First-principles data

[HSE06-D3(BJ)//r²SCAN+rVV10] MnCl2(10-14), reaction Mn* + CNCH3(g) → Mn(CNCH3)* at a top Mn atom (originally bonded to 5 Cl), 1.58 nm² cell (remark: not checked against measurements): ΔE of ligand uptake = -0.90 eV
[HSE06] C-type Y2O3, pair made of a Ca atom occupying an Y lattice site and a Hf atom occupying an Y lattice site (CaY–HfY), charge -1, spin 1/2, on the Y site with 6 O at a mean 2.28 Å and the Y site with 6 O at a mean 2.28 Å, about C1 symmetry, nucleus: Y with 6 O at 2.24 to 2.39 Å, 3.8 Å from the atom with the most spin (remark: hardly checked against measurements for such a metal; the orbital term is left out, and may be large; the isotropic part lacks core polarization): isotropic hyperfine constant a of yttrium-89 = -21.7 MHz, A_dip(⁸⁹Y) (A∥ = A_iso + 2A_dip) = -2.64 MHz
[HSE06] wurtzite GaN (P63mc), In on Ga's site next to Li on Ga's site, charge -1, spin 1/2, about Cs symmetry, nucleus: N with 3 Ga at 1.94 Å and 1 Li at 2.36 Å, with the most spin: ¹⁴N isotropic hyperfine coupling constant = 29.7 MHz, ¹⁴N anisotropic hyperfine constant b (A∥ = a + 2b) = 36.1 MHz, ¹⁴N nuclear quadrupole coupling constant = 4.20 MHz, EFG asymmetry (Vxx − Vyy)/Vzz = 0.01, spin density integrated over the atom's Voronoi cell = 0.773 electrons, l = 0 projected spin population in the atom's PAW sphere = 0.020 electrons
[HISS] F-decorated V_O near the interface between the (100) face of orthorhombic Hf0.5Zr0.5O2 and amorphous SiO2, 1.9 Å into the amorphous SiO2 from interface 1 (remark: one site in one model; shallow levels aren't counted): stable charge state with the Fermi level at the VBM of orthorhombic Hf0.5Zr0.5O2 = 1 e, thermodynamically stable charge state at EF = E_CBM of orthorhombic Hf0.5Zr0.5O2 = -1 e
[DD-RSH-CAM] zinc-blende ZnS (F-43m), Ga atom occupying a Zn lattice site (GaZn): distance between Ga and its nearest neighbor S in the -1 charge state = 2.46 Å, distance of the Ga atom from the lattice site, charge -1 = 1.35 Å
[r2SCAN] molybdenum phosphide MoP (P-6m2), Mg atom occupying a Mo lattice site (MgMo): partial charge on magnesium from Bader analysis = 1.66 e, Mg site moment, m(Mg) = 0 Bohr magnetons, defect relaxation volume = 5.3 Å³, minimum Mg-P distance = 2.54 Å, minimum Mg-Mo distance = 3.17 Å
[r2SCAN] amorphous indium-zinc oxide (5:1 In:Zn), O atom (bonded to 3 In; to 4 In without the defect; 3.30 Å from the defect) at an O vacancy (charge +2; the missing O was bonded to 2 In and 1 Zn; nearest metals Zn at 2.1 Å, In at 2.5 Å, In at 2.5 Å, Zn at 2.6 Å and In at 3.4 Å) (remark: such values missed their lab check; a learned potential made the glass): NQCC C_Q for ¹⁷O = 5.75 MHz, electric-field-gradient (EFG) asymmetry η = 0.36
[ωB97M-V/SMD//B3LYP-D4 with no outer waters and a literature proton hydration energy] formation of [AsO3(H3SiO4)]²⁻(aq) and H⁺(aq) from [AsO2(H3SiO4)(OH)]⁻(aq), ligand, in any protonation state: silicate (remark: this method missed its lab check; the method's mean absolute error on like measurements is 4.1 log units): negative base-10 logarithm of the acid dissociation constant at 25 °C = 10.7, standard reaction Gibbs energy at 25 °C = 61.3 kJ mol⁻¹
[r²SCAN+SOC] Ta3B4 (Immm) (remark: not checked against measurements): Fermi surface area (both spin channels included) = 27.2 Å⁻², average carrier speed at the Fermi level = 7.69 ×10⁵ m/s, Fermi-level DOS per atom = 0.247 states/(eV atom)
[RPBE//r²SCAN+rVV10] bare (111) face of CoSi2 whose outermost trilayer is Si–Co–Si, etch step CF4(g) → CF3 (on 1 Co) + F (on 1 Si) (CF4 breaking its C-F bond), 1.10 nm² cell (remark: not checked against measurements): adsorption energy before reaction (negative if bound) = 0.08 eV, reaction energy referenced to the separated reactants = -0.31 eV, ΔE_rxn for the same dissociation from isolated reactants to the lowest-energy product located (not necessarily the bonding shown in the equation) = -0.61 eV
[r²SCAN+rVV10] alpha-As2Te3 (C2/m), vanadium (V, which isn't a vacancy) on As's site, on the 4i site with 6 Te neighbours at a mean 2.87 Å: number of unpaired electrons per defect of charge 0 = 2, number of unpaired electrons per defect of charge -1 = 3, μ_V in the PAW sphere at defect charge state q = 0 = 1.96 Bohr magnetons, μ_V in the PAW sphere at defect charge state q = -1 = 2.38 Bohr magnetons
[r2SCAN] amorphous indium gallium zinc oxide with an atomic ratio of In:Ga:Zn = 2:1:3, Zn atom (bonded to 4 O at 1.94 to 2.02 Å), defect-free, quenched sample 4 (remark: such values missed their lab check; a learned potential made the glass): electric quadrupole interaction constant C_Q(⁶⁷Zn) = -7.2 MHz, electric-field-gradient (EFG) asymmetry η = 0.41
[optB88-vdW on rev-vdW-DF2 geometries] bare tetragonal SrTiO3(001), TiO2-ended, ordered monolayer of the alcohol C12H26O (R-OH → RO* + H*, R = dodecyl, H* on a surface anion) (remark: not checked against measurements; a small difference, which magnifies errors; at one density or more, protons moved, so the layer isn't quite the equation's product): reaction energy per additional molecule as coverage goes from 3.30 to 4.95 nm⁻² (negative if favourable) = -2.5 eV
[harmonic transition-state theory on rev-vdW-DF2] reaction Rh(C2H4)2(acac)* + O* → Rh(CH3C(O)CHC(CH2)O)(C2H4)2* + OH* on Rh(111) precovered with 7.6 O per nm², 1.57 nm² cell, acac: acetylacetonate (remark: this method missed its lab check on clean surfaces' barriers; the layer has a lower arrangement that the search missed; the layer rearranges into a higher form than its reference, and a lower one may exist; the search may have missed a lower arrangement of the layer; may be too fast, as any rise to the separated fragments isn't counted): log10 of the forward reaction rate per site in s⁻¹ at unit coverages and 200 °C = 0.0, log10 of the forward reaction rate per site in s⁻¹ at unit coverages and 300 °C = 2.0, log10 of the forward reaction rate per site in s⁻¹ at unit coverages and 400 °C = 3.4
[r2SCAN] Si(100)-2×1 fully covered by Br-Si-Si-Br dimers, one impact of a neutral 25 eV Ne atom, incident along the normal, on a line that passes 0.93 Å from Br 2.1 Å above the top and 0.70 Å from Si at the top, slab at 0 K (remark: not checked against measurements; one trajectory, not a mean): net impact-induced energy change after slab relaxation, counting departed species at rest and taking the unimpacted slab plus free projectile as zero = 5.16 eV
[PBEsol ΔSCF on HSE06 geometries] fully strained Al0.25Ga0.75N on (0001) GaN, Ga atom (bonded to 3 N at 1.93 to 1.94 Å; 2.0 Å from the defect's centre; 3.6 Å into the GaN from the interface at the Ga face (0001) of GaN) at an N vacancy (charge +1; 4.2 Å into the GaN from the interface at the Ga face (0001) of GaN) in a stack (remark: atoms' shifts narrowly missed their lab check; one small model of the interface; the alloy is an ordered stand-in): Ga 2p XPS peak shift towards higher binding energy from the mean peak position inside defect-free GaN = 0.52 eV, initial-state contribution to the Ga 2p core-level shift relative to the mean line position inside defect-free GaN = 0.93 eV, ΔEB(Ga 2p), final-state component, referred to the average line inside the GaN in the defect-free structure = -0.41 eV